r2SCAN run on Mn₄SiSe₂ (space group I4/mmm, #139) finished: E_f = -0.56 eV per atom
r2SCAN run on MgTi₃C₂N₂ (space group R-3m, #166) finished: E_f = -1.25 eV per atom
r²SCAN+U run on CdMn₃Ti₂O₈ (space group P222₁, #17) finished: E_f = -2.47 eV per atom
r²SCAN+U+rVV10 run on CoSbF6 (space group P-1) finished: E_f = -2.39 eV per atom
r2SCAN run on SmScFe₂Si₂ (space group P4/nmm, #129), no spin finished: E_f = -0.50 eV per atom
r2SCAN run on Nb₇Ge (space group Cmcm, #63) finished: E_f = -0.13 eV per atom
r²SCAN+rVV10 run on Co5Al2Te3 (space group P-3m1) finished: E_f = -0.25 eV per atom
r²SCAN+rVV10 run on Sc2Se3 (space group R-3c) finished: E_f = -1.93 eV per atom
r²SCAN+rVV10 run on Ga₁₃Se₆ (space group P-3, #147), no spin finished: E_f = -0.36 eV per atom
r²SCAN+D4 run on Bi₄O₄Se₃ (space group I4mm, #107) finished: E_f = -0.61 eV per atom
r²SCAN+rVV10 run on SbAsSe₄ (space group Cm, #8) finished: E_f = -0.14 eV per atom
r²SCAN+rVV10 run on W₃RhP₂ (space group P4₂/mmc, #131) finished: E_f = -0.23 eV per atom
r2SCAN run on AgPdNbO₄ (space group Cc, #9) finished: E_f = -1.63 eV per atom
r²SCAN+rVV10 run on ZnSnO (space group P1, #1) finished: E_f = -0.92 eV per atom
r2SCAN run on Ba₃SrCu₂Se₄ (space group P1, #1), no spin finished: E_f = -1.85 eV per atom
r²SCAN+rVV10 run on MnOCl (space group P21/m) finished: E_f = -1.82 eV per atom